Simulation summary

At the DFT-LDA level, an isolated sheet of MgPSe<sub>3</sub> shows a formation energy of -0.6 eV/atom.
According to r2SCAN meta-GGA, Zr<sub>5</sub>Pb<sub>3</sub>Se (P6<sub>3</sub>/mcm, No. 193) has a density of states within about 0.4 eV of the Fermi level of 0.473 states/eV per atom.
According to r2SCAN meta-GGA, neutral antisite gold on the indium sublattice (Au<sub>In</sub>) in Au<sub>3</sub>In<sub>4</sub> (I-43d, No. 220) (supercell size: 28 atoms, chemical potential limit: Au-rich) has a formation energy of 0.0 eV.
According to HSE06 hybrid DFT, a (110) slab of V<sub>2</sub>MoPd (around 11 Å in thickness) has a work function of 4.4 eV.